We ran HSE06 on the neutral Ta vacancy (next to 6 Ru and 8 Ta) in RuTa2 [#63] (supercell size: 36 atoms, chemical potential limit: Ru-rich) (remark: doubtful: it includes the strain energy of another functional's geometry) and found that its defect formation energy is 1.58 eV.
When a neutral Sn vacancy in AgAuSn [F-43m] (24-atom cell) is calculated with MS-B86bl, the density of states within about 0.4 eV of the Fermi level is 0.410 states/eV per atom.
We ran r²SCAN on Ir4Ru5 [#139] and found that its density of states within about 0.2 eV of the Fermi level is 0.883 states/eV per atom.
When a neutral H interstitial in Hf2S3 [R-3] (30-atom cell) is calculated with mBEEF, the density of states within about 0.4 eV of the Fermi level is 0.337 states/eV per atom.
We ran r²SCAN on the neutral O vacancy in Ba3OS2 [#164] (24-atom cell, chemical potentials of the pure elements) and found that its defect formation energy is 5.85 eV.
When TiNb2Ta3C6 [#2] is calculated with HISS, the density of states within about 0.4 eV of the Fermi level is 0.258 states/eV per atom.
We ran BEEF-vdW on Hf3Co2NiSi3 [P3m1] (remark: doubtful: it includes the strain energy of another functional's geometry) and found that its energy of formation is -0.39 eV/atom.
We ran PBEsol on TaNiGa [I4mm] and found that its volume is 13.8 Å³/atom.
We ran LDA on Bi substituting for S (site 2 of 6) in Cd4Mg3S6Se [#8] (substitution level 1/12) and found that its net spin moment of the cell is 1 μB and its largest spin moment on one atom is 0.556 μB.
When neutral Al on the Sb site in Al2Ga2P3Sb [#156] (32-site supercell) is calculated with LDA, the largest spin moment on one atom is 0.000 μB.
When a (11-20)-oriented Mo3Ti2 surface [#166] (13.2 Å thick film) is calculated with PET-OMat-S (machine-learned potential), the surface energy is 2.23 J/m2.
We ran r²SCAN+D3(BJ) on a neutral H interstitial in SnTiF6 [C2/c] (48-atom cell) and found that its net spin moment of the cell is 1 μB and its largest spin moment on one atom is 0.376 μB.
When a 2D sheet of CdPb2O2I2 [#12] (2L) is calculated with r²SCAN, the ionization energy is 5.79 eV.
We ran r²SCAN on WV2Ge6 [#21] and found that its computed band gap is 0.00 eV.
We ran optPBE-vdW on ZnAg4Ba [#187] and found that its volume is 23.1 Å³/atom.
We ran PBEsol+DMFT on CoLaSb2 [#129] and found that its computed band gap is 0.00 eV.
We ran optPBE-vdW on a sheet of Pt2S3Se and found that its ionization energy is 6.29 eV.
We ran HSE06 on a (0001)-oriented InZn2Ba4 surface [#166] (9.3 Å thick film) and found that its density of states within about 0.2 eV of the Fermi level is 0.697 states/eV per atom.
When Lu substituting for Sr (site 3 of 3) in δ-strontium metasilicate (substitution level 1/6) is calculated with SevenNet-l3i5 (machine-learned potential), the substitution energy is 0.81 eV.
When Ta substituting for Mo in YMoN3 [C2/c] (1 in 8) is calculated with DSH (remark: doubtful), the computed widest gap near the Fermi level is 1.685 eV.
When HfZrSe6 [P-1] is calculated with HSE06+D3, the density is 6.438 g/cm³, the mean distance to the nearest neighbour is 2.519 Å, the lattice constant a is 6.549 Å, the lattice constant b is 6.550 Å, the lattice constant c is 10.33 Å and the mean distance from Hf to its 8 nearest neighbours is 2.746 Å.
We ran HSE06 on a (0 1 0)-oriented Zr7Sc surface [#71] (9.8 Å thick film) (remark: doubtful: it includes the strain energy of another functional's geometry) and found that its surface energy is 1.92 J/m2.
We ran PBEsol on the (11-20) surface of Ti2GaC [R3m] (7.6 Å film) and found that its surface energy is 2.57 J/m2.
When a (1 1 0)-oriented RhNb3 surface [#225] (9.0 Å thick film) is calculated with PBEsol, the work function is 4.59 eV.